Computed values

| compound | case | functional | remark | result |
|---|---|---|---|---|
| polar orthorhombic (Pca21) ZrO2 with Sr on 3.12% of the cation sites and compensating vacancies on 1.56% of the O sites | (111) film at -1% biaxial strain, one quasi-random Zr31SrO63 cell, lowest unconstrained path found for polarization reversal in 32 formula units | r2SCAN meta-GGA | not checked against measurements | energy barrier for polarization reversal 33.2 meV per formula unit |
| wurtzite GaN with Sc on 16.7% of the cation sites | (0001) film at -2% biaxial strain, one quasi-random Ga40Sc8N48 cell | r2SCAN+rVV10 | this method missed its lab check | ε∞ (E ⊥ c) 5.49; ε∞,∥ 5.75 |
| 4H-SiC | Ru incorporated on the Si sublattice (Ru_Si), 4H polytype, charge 0, on the Si site with 4 C at 1.89 to 1.90 Å, atom: Si with 4 C at 1.88 to 1.89 Å, 3.1 Å from the defect | r2SCAN ΔSCF | such values missed their lab check; the frozen core may make Si's shifts 10 to 20% too large | Si 2p XPS chemical shift vs. the equivalent site in the defect-free crystal -0.13 eV; Si 2p XPS chemical shift vs. the mean of all silicon sites in the defect-free crystal -0.11 eV; initial-state contribution to the Si 2p core-level shift relative to the same site in the perfect crystal -0.06 eV; core-hole screening component of the silicon 2p XPS chemical shift vs. the same crystallographic site in the defect-free crystal -0.07 eV |
| TiN(111), with a full layer of F in the places of the next N | reaction F* + aniline → NHPh* + HF, 0.93 nm² cell | r2SCAN+rVV10 | - | newly formed N-Ti bond length in the product 2.19 Å |